| crystal | symmetry | method | result |
|---|---|---|---|
| barium monoferrite (BaFe2S4) | I4/m | r²SCAN, averaged at 300 K | avg. m<sub>h</sub>* 1.80 mₑ |
| hexagonal NaTaTe<sub>2</sub> | P6<sub>3</sub>/mmc, no. 194 | a calculation of effective masses (r²SCAN on HSE06+D3's structure, without spin-orbit coupling) | avg. m<sub>h</sub>* 0.50 mₑ; electron density-of-states effective mass 1.48 mₑ; electron effective mass in the lightest direction 0.32 mₑ; electron effective mass in the heaviest direction 0.54 mₑ; vertical energy gap from the conduction band edge to the next band up 0.76 eV; density of states effective mass of holes m<sub>dh</sub> 1.91 mₑ |
| rhombohedral Y<sub>2</sub>GeI<sub>2</sub> | R-3m, no. 166 | r²SCAN+rVV10, averaged at 300 K | avg. m<sub>h</sub>* 0.92 mₑ |
| rhombohedral Pb<sub>4</sub>MnSe<sub>5</sub> | R-3m, no. 166 | r²SCAN+rVV10, averaged at 300 K | avg. m<sub>h</sub>* 0.17 mₑ |